{"compound": "Ta8V", "space_group": "I4/mmm, No. 139", "method": "PET-OMAD-S (machine-learned potential)", "bulk modulus [GPa]": 175}
{"compound": "CaInCl3", "space_group": "R3m", "method": "DFT-r2SCAN", "electron band mass [m_e]": 0.63}